Simulation summary

r²SCAN predicts that an O atom (bonded to 2 Ga and 1 Zn; 2.78 Å from the defect) at interstitial H (charge -1; as H on metal; nearest metals Zn at 1.7 Å, Zn at 1.8 Å, Ga at 3.3 Å, In at 3.5 Å and In at 3.6 Å) in InGaZnO4 (amorphous, low density, 5.24 g/cm³) (remark: such values missed their lab check; a learned potential made the glass; usually not the lowest form at this charge; includes a lasting rearrangement of the glass) has a quadrupole coupling C_Q of ¹⁷O of 5.04 MHz and a field-gradient asymmetry η of 0.59.